| Crystal | Functional | Remark | Hf-N separation at the saddle point for the dissociating bond [Å] | Imaginary frequency of the transition state (magnitude, rigid slab) [cm⁻¹] | net charge on the adsorbate at the saddle point (Bader partitioning) [e] | Zero-point vibrational energy correction to the forward reaction barrier [eV] |
|---|---|---|---|---|---|---|
| reaction Hf(N(CH3)2)2N* → Hf(N(CH3)2)2* + N* on Hf/N-terminated HfN(100) | rev-vdW-DF2 | the program warned about an electronic state | 2.81 | 223 | -1.33 | -0.06 |